DFT results

Formula & Space group & Case & measured & Theory & Remark & Result \\
\hline
Au₃In₂Sc₂ & R3̄m & constrained to the Sc₂Rh₃In₂ lattice & - & GGA-PBEsol & - & basal-plane ρ_e-ph at 300 K 88.61 μΩ-cm; c-axis ρ_e-ph at 300 K 19.85 μΩ-cm; dimensionless electron–phonon coupling λ_el-ph 0.742; electron mean free path at 300 K 3.600 nm \\
Al₃Hf₂Ir & R3̄m & - & - & r²SCAN & - & basal-plane ρ_e-ph at 300 K 27.98 μΩ-cm; c-axis ρ_e-ph at 300 K 19.25 μΩ-cm; dimensionless electron–phonon coupling λ_el-ph 0.371; electron mean free path at 300 K 6.888 nm \\
C₃GeSi₄ & P4̄3m & +1.5% biaxial strain parallel to (001) & - & r²SCAN & doubtful & basal-plane ρ_e-ph at 300 K 47.13 μΩ-cm; c-axis ρ_e-ph at 300 K 53.63 μΩ-cm; dimensionless electron–phonon coupling λ_el-ph 0.149; electron mean free path at 300 K 21.53 nm \\
V4GaGe & P4/mmm & - & - & r²SCAN & - & basal-plane ρ_e-ph at 300 K 27.16 μΩ-cm; c-axis ρ_e-ph at 300 K 89.75 μΩ-cm; dimensionless electron–phonon coupling λ_el-ph 0.268; electron mean free path at 300 K 4.758 nm \\
NiRu₂ & P3̄m1 & +1.6% biaxial strain parallel to (0001) & - & r²SCAN & - & basal-plane ρ_e-ph at 300 K 17.34 μΩ-cm; c-axis ρ_e-ph at 300 K 26.49 μΩ-cm; dimensionless electron–phonon coupling λ_el-ph 0.876; electron mean free path at 300 K 2.743 nm \\
CHfNTa & R3m & - & - & GGA-PBEsol & doubtful & basal-plane ρ_e-ph at 300 K 15.27 μΩ-cm \\
Al₃Ru₂ & I4/mmm & - & - & GGA-PBEsol & - & basal-plane ρ_e-ph at 300 K 6.700 μΩ-cm; c-axis ρ_e-ph at 300 K 22.70 μΩ-cm; dimensionless electron–phonon coupling λ_el-ph 0.167; electron mean free path at 300 K 21.41 nm \\
HfTaCd & P4/nmm & - & - & r²SCAN & - & basal-plane ρ_e-ph at 300 K 30.82 μΩ-cm; c-axis ρ_e-ph at 300 K 83.13 μΩ-cm; dimensionless electron–phonon coupling λ_el-ph 0.576; electron mean free path at 300 K 5.431 nm \\
AlMg & Pmmm & - & AlMg (phase not stated): resistivity 38 μΩ cm & GGA-PBEsol & - & basal-plane ρ_e-ph at 300 K 4.220 μΩ-cm; c-axis ρ_e-ph at 300 K 4.824 μΩ-cm; dimensionless electron–phonon coupling λ_el-ph 0.405; electron mean free path at 300 K 16.97 nm \\
CaLa2AlO & P4/mmm & - & - & r²SCAN & - & basal-plane ρ_e-ph at 300 K 34.59 μΩ-cm; c-axis ρ_e-ph at 300 K 45.70 μΩ-cm; dimensionless electron–phonon coupling λ_el-ph 0.308; electron mean free path at 300 K 6.988 nm \\
Al₅PtRu₄ & P4/mmm & - & - & r²SCAN & - & basal-plane ρ_e-ph at 300 K 9.910 μΩ-cm; c-axis ρ_e-ph at 300 K 19.23 μΩ-cm; dimensionless electron–phonon coupling λ_el-ph 0.359; electron mean free path at 300 K 8.685 nm \\
SrZnSi & P63/mmc & on the lattice of BaZnSi & - & r²SCAN & - & basal-plane ρ_e-ph at 300 K 74.04 μΩ-cm; c-axis ρ_e-ph at 300 K 256.8 μΩ-cm; dimensionless electron–phonon coupling λ_el-ph 0.394; electron mean free path at 300 K 5.265 nm \\
CaCdYZn & P4mm & - & - & r²SCAN & - & basal-plane ρ_e-ph at 300 K 24.09 μΩ-cm; c-axis ρ_e-ph at 300 K 42.19 μΩ-cm; dimensionless electron–phonon coupling λ_el-ph 0.424; electron mean free path at 300 K 5.374 nm \\
CSnZr₂ & R3̄m & - & - & r²SCAN & - & basal-plane ρ_e-ph at 300 K 20.06 μΩ-cm; c-axis ρ_e-ph at 300 K 62.33 μΩ-cm; dimensionless electron–phonon coupling λ_el-ph 0.551; electron mean free path at 300 K 5.296 nm \\
Mo₃TaV₄ & P4/mmm & - & - & r²SCAN & - & basal-plane ρ_e-ph at 300 K 14.89 μΩ-cm; c-axis ρ_e-ph at 300 K 14.30 μΩ-cm; dimensionless electron–phonon coupling λ_el-ph 0.962; electron mean free path at 300 K 4.449 nm \\
Ru2Cu & R32 & - & - & r²SCAN & - & basal-plane ρ_e-ph at 300 K 89.62 μΩ-cm; c-axis ρ_e-ph at 300 K 111.7 μΩ-cm; dimensionless electron–phonon coupling λ_el-ph 0.869; electron mean free path at 300 K 1.573 nm \\